| Formula | Space group | System | Functional | Remark | Result |
|---|---|---|---|---|---|
| RbPt2S3 | R-3m, No. 166 | - | r2SCAN with HSE06 band edges | - | p-type Fermi-level pinning energy relative to the valence band maximum -0.09 eV; n-type doping limit below the CBM 0.04 eV |
| ordered Cd0.75Zn0.25S | P-43m, No. 215 | Vac_{Cd} | r2SCAN with HSE06 band edges | further charges may be stable | ZPL position for electron capture by a center of charge -1 1.10 eV; relaxation energy for electron capture in charge state -1 0.54 eV; mean phonon energy ħω for electron capture at q = -1 19 meV; Huang–Rhys factor S (lower bound, electron capture, q = -1) 28.1; classical barrier height E_b for radiationless electron capture at defect charge -1 0.15 eV; PL peak position for radiative electron capture by the -1 charge state 0.56 eV |
| monoclinic germanium phosphide (20-1) | - | P-terminated, with 2 P beneath | r2SCAN+rVV10 | - | outward relaxation of surface P atoms relative to the slab center -0.01 Å |
| SrCuAs | P6_3/mmc, No. 194 | Cu_{Sr}, at the allowed chemical potentials that minimize its formation energy | r2SCAN with HSE06 band edges | - | formation energy at the VBM for charge state 0 1.11 eV; formation energy at the VBM for charge state -1 1.12 eV |
| MgCd2S3 | Imm2, No. 44 | Vac_{Cd}, at the allowed chemical potentials that minimize its formation energy | r2SCAN with HSE06 band edges | further charges may be stable | formation energy at the VBM for charge state +4 1.27 eV; formation energy at the VBM for charge state +3 1.25 eV; formation energy at the VBM for charge state +2 1.25 eV; formation energy at the VBM for charge state +1 2.42 eV; formation energy at the VBM for charge state 0 2.88 eV; formation energy at the VBM for charge state -1 3.65 eV |
| Li4Al3Ge3O12I sodalite | - | neutral Vac_{Ge}, at the Ge-rich extreme | r²SCAN | - | net moment change 0.0 Bohr magnetons |
| ZnS (zinc sulphide) | F-43m, No. 216 | N_{i} migration, zinc-blende, +1 charge state, unpaired electrons: 2 | r²SCAN | If the spin changes on the way, to 0 unpaired electrons, the barrier in r2SCAN could be as low as 1.32 eV; If the spin changes on the way, to 0 unpaired electrons, the barrier in HSE06 could be as low as 1.35 eV; In r2SCAN, in the smaller cell, this record's own spin lies at only 1.59 eV at the highest saddle of the path with 0 unpaired electrons | migration barrier in all three dimensions 1.92 eV |
| Li2SrGeS4 | I-42m | Eu on Sr's site, in the growth that favours it most | r2SCAN with HSE06 band edges | - | formation energy with the Fermi level at midgap -0.03 eV |
| CuHg2AlTe4 (110) | Pmn2_1, No. 31 | CuTe-terminated, with HgTe beneath | r2SCAN+rVV10 | - | outward relaxation of surface Te atoms relative to the slab center 0.16 Å; outward relaxation of surface Cu atoms relative to the slab center -0.73 Å |
| BaCoN3 (001) | C2/m, No. 12 | N-terminated, with N beneath | r²SCAN | - | calculated E_gap at the surface 0.53 eV |
| Mg2Rh5AlB2 | P4/mbm | neutral Mg vacancy, Mg-rich | r²SCAN | - | defect formation energy 3.06 eV |
| 4H-silicon carbide | - | Cd_{C}, 2b site at fractional coordinates 1/3, 2/3, 0.44, optimal growth conditions for forming this defect | r2SCAN with HSE06 band edges | further charges may be stable | formation energy at the VBM for charge state +4 4.33 eV; formation energy at the VBM for charge state +3 4.88 eV; formation energy at the VBM for charge state +2 5.98 eV; formation energy at the VBM for charge state +1 7.54 eV; formation energy at the VBM for charge state 0 9.51 eV; formation energy at the VBM for charge state -1 12.27 eV |